Q: What does TASK on r2SCAN geometries give for rutile GeO2 (P42/mnm) with Ta on 6.25% of the Ge sites (2.2×10²¹ cm⁻³) (periodic array of neutral dopants, at the undoped r2SCAN lattice, no spin-orbit coupling) (remark: not checked against measurements)?
A: The percentage contribution of tantalum to the conduction band minimum (CBM) is 1.3 % and the conduction band edge spin splitting (minority minus majority) is 0.027 eV.